Calculations on amorphous W2C with one W atom replaced by B (averaged over sites) with RPBE on r2SCAN geometries (remark: not checked against measurements; a learned potential made the glass; sites were chosen for an easy hop of the host's atom) yield a vacancy exchange barrier with a neighboring W vacancy of 1.03 eV.
Calculations on a Ga atom (neighbours O at 1.83, 1.88 and 1.89 Å; H at 1.58 Å; nearest metal In at 3.07 Å; 1.58 Å from the defect) at an O vacancy holding two H (charge 0; as two H on metals; the missing O was bonded to 2 In and 2 Ga; nearest metals Ga at 1.6 Å, Ga at 1.9 Å, In at 2.9 Å, In at 3.4 Å and In at 3.5 Å) in amorphous In-Ga-Zn-O (In:Ga:Zn = 3:2:1) with LAK ΔSCF on r2SCAN geometries (remark: not checked against measurements; a learned potential made the glass; includes a lasting rearrangement of the glass) yield a Ga 2p binding energy relative to the average for gallium in the defect-free film of 0.11 eV.
Calculations on the reaction Ti(CH3)2Cp2(g) + SiHCl3(g) + 5 H2(g) → TiSi(s) + 6 C2H4(g) + 3 HCl(g) with r2SCAN+rVV10//rev-vdW-DF2 (remark: this method missed its lab check, putting depositions too far uphill) yield a ΔE_elec of reaction of 3.66 eV, a reaction free energy at 200 °C with each gas at 1 bar of 1.99 eV, a reaction free energy at 300 °C with each gas at 1 bar of 1.55 eV and a reaction free energy at 400 °C with each gas at 1 bar of 1.14 eV.
With r2SCAN molecular dynamics, we obtain for one impact of a neutral 25 eV Ar atom on SiO2 α-quartz (0001) with 9.7 Q2 (geminal) silanols per nm² (0° incidence (along the surface normal), flight line 1.53 Å from O at the top and 1.77 Å from H 0.1 Å beneath the top, slab temperature 0 K, depth = distance below the highest host atom, negative if above) (remark: the total energy wasn't well conserved; one trajectory, not a mean) a projectile's kinetic energy 1.2 fs into the simulation of 25.01 eV, a projectile's kinetic energy 7.1 fs into the simulation of 24.90 eV, a projectile's kinetic energy 13 fs into the simulation of 24.06 eV, a projectile's kinetic energy 19 fs into the simulation of 21.22 eV, a projectile's kinetic energy 25.3 fs into the simulation of 16.96 eV and a projectile's kinetic energy 32.4 fs into the simulation of 9.66 eV.
Calculations on substitutional La on the Zr site in zircon-type ZrSiO4 (charge +1, spin 1, about C1 symmetry, nucleus: O with 1 Si at 1.65 Å and 1 Zr at 2.11 Å, with the most spin) with r2SCAN on HSE06 geometries (remark: the defect's images may have set the spin's place) yield a nuclear quadrupole coupling constant of ¹⁷O of -7.64 MHz and a Voronoi atomic spin population ρ of 0.489 electrons.
Calculations on an O atom (in C2H3O2; bonded to C, and to Zn of the surface; one of 2 alike) of reacted acetic acid (split into C2H3O2 (on Zn) and H (on O)) on clean (10-10) surface of wurtzite ZnO (coverage 0.75 × 10¹⁴ cm⁻²) with r2SCAN+rVV10 (remark: other products may be lower) yield a d_O-C of 1.26 Å, an O(adsorbate)-Zn(surface) bond distance of 1.96 Å and a vertical position with respect to the top non-H surface atom prior to adsorption of 1.8 Å.
Calculations on a 5-layer stack of WS2 in AbA BaB AcA CbC BcB stacking (sites lettered from the bottom, anions in capitals) with optB86b-vdW (remark: not checked against measurements; this method probably binds layers somewhat too strongly) yield a binding energy per pair of adjacent layers of 25.26 meV/Å^2.
Calculations on gaseous GeCl3(OSiH3) (name: trichloro(siloxy)germane) with binary-encounter-Bethe (BEB) theory on G0W0 levels//ωB97X-D3(BJ) (remark: not checked against measurements) yield a total cross section for ionization by electron impact at 100 eV of 17.4 Å², a total cross section for ionization by electron impact at 200 eV of 13.5 Å², a total cross section for ionization by electron impact at 500 eV of 7.78 Å² and a total cross section for ionization by electron impact at 1000 eV of 4.67 Å².